First-principles data

With r2SCAN, we obtain for CuTaO3 (C2/m) a lowest q = 0 optical phonon frequency ν_opt (minus sign if imaginary) of 44.10 1/cm, an average ε∞ of 4.903 and a zero-frequency electronic refractive index (directional average) of 2.214.

Calculations on Ca3Bi2 (P-3m1) with HSE06 (remark: doubtful: it relaxed to a cell whose proportions differ from the given one's by over 8%) yield a calculated minimum vertical band gap of 1.029 eV.

With BLYP, we obtain for NiAs-type CrS (keeping the NbS lattice) (remark: without LO-TO splitting) a highest optical phonon frequency at Γ of 231 1/cm.

With PBEsol, we obtain for AlB2-type VB2 a formation energy per atom of -0.80 eV/atom. As measured, it has a formation enthalpy of -203.67 kJ/mol (298 K).

With PBEsol, we obtain for CaIrGaSi (R3m) an average DOS within approximately ±0.2 eV of the Fermi level of 0.487 states/eV per atom, a mean Fermi speed of 6.174 10⁵ m/s, a GH of 42.78 GPa, a modulus of elasticity (Hill average) of 111.0 GPa, an elastic constant C11 of 193.2 GPa and an elastic constant C12 of 105.1 GPa.

With r2SCAN, we obtain for Zr3TiN4O2 (Amm2) a total (electronic + ionic) dielectric constant of 17.7.

With r2SCAN, we obtain for PtCu (P63/mmc) a calculated bandgap energy of 0.00 eV.

With LDA, we obtain for InScO3 (P6_3/mmc) a cell volume per atom of 12.3 Å3/atom.

Calculations on PbCd5Te2S4 (P1) with PBE0 yield a calculated bandgap energy of 2.72 eV.

With HSE06, we obtain for InAl3N2As2 (P3m1) (remark: without LO-TO splitting) a highest optical phonon frequency at Γ of 729 1/cm.

With MACE-MPA-0 (machine-learned potential), we obtain for Ru2Co (P-62m) a formation energy per atom of 0.11 eV/atom.

With r2SCAN, we obtain for GaAl6BN8 (P-4m2) ((001) biaxial strain, ε = +1%) a lowest q = 0 optical phonon frequency ν_opt (minus sign if imaginary) of 213.6 1/cm, a direction-averaged lattice contribution to the thermal conductivity at 300 K of 57.94 W/mK, a phonon thermal conductivity perpendicular to the c-axis at 300 K of 59.01 W/mK, a lattice thermal conductivity parallel to c (300 K) of 55.80 W/mK and an average lattice thermal conductivity of the isotopically pure crystal at 300 K of 59.29 W/mK.

With PBEsol, we obtain for CsIF2 (P6_3/mmc) an elastic constant C44 of -0.92 GPa.

With HSEsol, we obtain for PbSn5Te6 (C2/m) a calculated bandgap energy of 0.23 eV.

Calculations on ordered CaSe0.25Te0.75 (Cmmm) with HSE06 yield a formation energy per atom of -1.92 eV/atom.

Calculations on Ba2CdIn (Fm-3m) with r2SCAN yield a lowest q = 0 optical phonon frequency ν_opt (minus sign if imaginary) of 48.94 1/cm.